Simulation summary

1. CuMoSe2F in P-6m2: r2SCAN magnetic moment per atom 0.00 Bohr magnetons per atom
2. ScInSeBr2 in Pnma: r2SCAN+rVV10 mean atomic volume 28.1 Å3/atom
3. CuGaSe2:Mg ([Mg] = 10^19 cm⁻³, growth temperature 950 °C, anion share 1, Cu share 0.27): HSE (33% exact exchange) defect energies with mass action log10 of the hole concentration in cm⁻³ 19.74, solute supersaturation Δμ -0.639 eV
4. Zr3O2N2F2 in P-3m1: r2SCAN mean atomic volume 11.5 Å3/atom